DFT results

1. diamond cubic silicon, complex of interstitial Ni and a substitutional Ga atom (Ni_i–Ga_Si), charge 0, spin 1/2, about Cs symmetry, nucleus: Si with 1 Ni at 2.33 Å, 3 Si at 2.34 to 2.37 Å and 1 Ga at 2.55 Å, 2.33 Å from the atom with the most spin, mean of 2 alike: HSE06 hybrid DFT (remark: the isotropic part lacks core polarization) ²⁹Si HFC Axx (principal value of smallest magnitude) 5.45 MHz, ²⁹Si A-tensor principal component of second-largest magnitude 8.90 MHz, ²⁹Si HF tensor principal value Aii (largest in magnitude) -22.9 MHz
2. beta-silicon nitride, complex of a Si-on-N antisite defect and a Si-on-N antisite defect (SiN–SiN), charge -1, spin 1/2, on the N site with 3 Si at a mean 1.73 Å and the N site with 3 Si at a mean 1.73 Å, about C1 symmetry, nucleus: Si with 3 N at 1.73 Å and 1 Si at 2.19 Å, 3.81 Å from the atom with the most spin: HSE06 hybrid DFT (remark: this charge is never the stable one; the isotropic part lacks core polarization) ²⁹Si HFC Axx (principal value of smallest magnitude) -35.0 MHz, ²⁹Si A-tensor principal component of second-largest magnitude -35.2 MHz, ²⁹Si HF tensor principal value Aii (largest in magnitude) -40.5 MHz